| Compound | Case | Method | Remark | ¹⁷O C_Q [MHz] | Asymmetry parameter η of the electric field gradient tensor |
|---|---|---|---|---|---|
| low-density a-InGaZnO4 (ρ = 4.75 g/cm³) | O atom (bonded to 2 In, 1 Ga and 1 Zn; 3.47 Å from the defect) at an O vacancy holding one H (charge -1; as H on metal; the missing O was bonded to 2 In and 1 Ga; nearest metals Ga at 1.9 Å, In at 2.0 Å, In at 2.2 Å, Zn at 3.3 Å and Zn at 3.4 Å) | DFT-r2SCAN | such values missed their lab check; a learned potential made the glass; the structure isn't a minimum in HSE06; metals trap two of the electrons, and in HSE06 such forms are almost never as stable as charge +1 | -3.60 | 0.89 |